When the aqueous reaction Si(OH)(NH2)2(OSiH3) + H2O → Si(OH)2(NH2)2 + SiH3(OH) (undissociated molecules at 1 mol/L in pure water, no explicit solvent) is calculated with LC-ωPBE-D3(BJ)/SMD//B3LYP-D4 (remark: checked against only a few measurements), the free-energy change ΔG from reactants to products at 25 °C is 8.2 kJ/mol. When the formation of SiF₂(OH)(OS(O)₂(OH)) and SiH₃(OH) from H₂SO₄ and SiF₂(OH)(OSiH₃) in water (1 mol dm⁻³ in pure water, undissociated forms, no explicit solvent) is calculated with PBE0-D3(BJ)/SMD//B3LYP-D4 (remark: checked against only a few measurements), the free-energy change ΔG from reactants to products at 25 °C is 39.7 kJ/mol. When the aqueous reaction H2O + Ge(OH)3(NH2) → NH3 + Ge(OH)4 (undissociated molecules at 1 mol/L in pure water, no explicit solvent) is calculated with LC-ωPBE-D3(BJ)/SMD//B3LYP-D4 (remark: checked against only a few measurements), the free-energy change ΔG from reactants to products at 25 °C is -20.1 kJ/mol. We ran r2SCAN-D4/SMD//B3LYP-D4 on the aqueous reaction CH3C(O)OOH + GeH(OH)(GeH3)2 → CH3COOH + GeH(OH)(GeH3)(OGeH3) (undissociated molecules at 1 mol/L in pure water, no explicit solvent) (remark: checked against only a few measurements) and found that its free-energy change ΔG from reactants to products at 25 °C is -354.6 kJ/mol. When the CH₃C(O)OOH + Si(OH)₂(SiH₃)₂ reaction yielding CH₃COOH + Si(OH)₂(SiH₃)(OSiH₃) in water (1 mol dm⁻³ in pure water, undissociated forms, no explicit solvent) is calculated with ωB97M-V/SMD//B3LYP-D4 (remark: checked against only a few measurements), the free-energy change ΔG from reactants to products at 25 °C is -549.5 kJ/mol and the ΔE_elec of reaction is -555.9 kJ/mol. When the HF + Si(OH)(CH₂SiH₃)₃ reaction yielding SiH₃(CH₃) + SiF(OH)(CH₂SiH₃)₂ in water (1 mol dm⁻³ in pure water, undissociated forms, no explicit solvent) is calculated with DLPNO-CCSD(T)/CBS//B3LYP-D4 plus ωB97M-V/SMD solvation (remark: checked against only a few measurements; the continuum hydrates HF too weakly), the free-energy change ΔG from reactants to products at 25 °C is -136.3 kJ/mol. We ran ωB97M-V/C-PCM//B3LYP-D4 on the aqueous reaction H2SO4 + In(OH)2(OIn(OH)2(H2O))(H2O) → S(O)2(OH)(OIn(OH)2(H2O)) + In(OH)3(H2O) (undissociated molecules at 1 mol/L in pure water, no explicit solvent) (remark: checked against only a few measurements) and found that its free-energy change ΔG from reactants to products at 25 °C is -23.2 kJ/mol. When the HF + SiF₃(GeH₃) reaction yielding SiF₄ + GeH₄ in water (1 mol dm⁻³ in pure water, undissociated forms, no explicit solvent) is calculated with r2SCAN-D4/SMD//B3LYP-D4 (remark: checked against only a few measurements; the continuum hydrates HF too weakly), the free-energy change ΔG from reactants to products at 25 °C is -118.3 kJ/mol. When the aqueous reaction H2O2 + GeCl2(OH)(OGeH3) → GeCl2(OH)(OOH) + GeH3(OH) (undissociated molecules at 1 mol/L in pure water, no explicit solvent) is calculated with PBE0-D3(BJ)/SMD//B3LYP-D4 (remark: checked against only a few measurements), the free-energy change ΔG from reactants to products at 25 °C is 26.4 kJ/mol. When the H₂O₂ + GeF(OH)₂(SiH₃) reaction yielding H₂O + GeF(OH)₂(OSiH₃) in water (1 mol dm⁻³ in pure water, undissociated forms, no explicit solvent) is calculated with DLPNO-CCSD(T)/CBS//B3LYP-D4 plus ωB97M-V/SMD solvation (remark: checked against only a few measurements), the free-energy change ΔG from reactants to products at 25 °C is -441.6 kJ/mol. When the H₂O₂ + In(OH)₂(AsH₂)(H₂O) reaction yielding H₂O + In(OH)₂(OAsH₂)(H₂O) in water (1 mol dm⁻³ in pure water, undissociated forms, no explicit solvent) is calculated with r2SCAN-D4/SMD//B3LYP-D4 (remark: checked against only a few measurements), the free-energy change ΔG from reactants to products at 25 °C is -252.5 kJ/mol. We ran LC-ωPBE-D3(BJ)/SMD//B3LYP-D4 on the formation of P(O)(OH)₂(OGe(OH)₃) and GeH₃(OH) from H₃PO₄ and Ge(OH)₃(OGeH₃) in water (1 mol dm⁻³ in pure water, undissociated forms, no explicit solvent) (remark: checked against only a few measurements) and found that its free-energy change ΔG from reactants to products at 25 °C is 4.8 kJ/mol. When the aqueous-phase reaction between NH₂OH and Hf(OH)₃(OHf(OH)₃) producing Hf(OH)₃(ONH₂) and Hf(OH)₄ (1 mol dm⁻³ in pure water, undissociated forms, no explicit solvent) is calculated with ωB97M-V/SMD//B3LYP-D4 (remark: checked against only a few measurements), the free-energy change ΔG from reactants to products at 25 °C is -9.8 kJ/mol and the ΔE_elec of reaction is 1.2 kJ/mol. We ran r2SCAN-D4/SMD//B3LYP-D4 on the aqueous reaction HF + [Si(OH)3(OGa(OH)3)]⁻ → Si(OH)4 + [GaF(OH)3]⁻ (1 mol dm⁻³ in pure water, undissociated forms, no explicit solvent) (remark: checked against only a few measurements; the continuum hydrates HF too weakly; continuum solvation is poor at so high a charge) and found that its free-energy change ΔG from reactants to products at 25 °C is -33.3 kJ/mol. When the aqueous reaction HF + Ga(OH)2(NH2)(H2O) → NH3 + GaF(OH)2(H2O) (undissociated molecules at 1 mol/L in pure water, no explicit solvent) is calculated with ωB97M-V/SMD//B3LYP-D4 (remark: checked against only a few measurements; the continuum hydrates HF too weakly), the free-energy change ΔG from reactants to products at 25 °C is -1.8 kJ/mol and the ΔE_elec of reaction is 3.5 kJ/mol. When the aqueous reaction H2O2 + SiH2(OH)(SiH2SiH3) → H2O + SiH2(OH)(OSiH2SiH3) (undissociated molecules at 1 mol/L in pure water, no explicit solvent) is calculated with ωB97M-V/C-PCM//B3LYP-D4 (remark: checked against only a few measurements), the free-energy change ΔG from reactants to products at 25 °C is -525.7 kJ/mol.